DFT results

compound & system & theory & remark & electronic adsorption energy ΔE_ads, exothermic negative [eV] \\
\hline
MoO2Cl2 adsorbed on the bare (110) facet of W & molecular adsorbate, areal density 0.88 nm⁻² & r2SCAN+rVV10 & this method missed its lab check; partly dissociated, with a bond stretched by over 18%; at best metastable, as a reacted form is lower in r2SCAN+rVV10 & -5.19 \\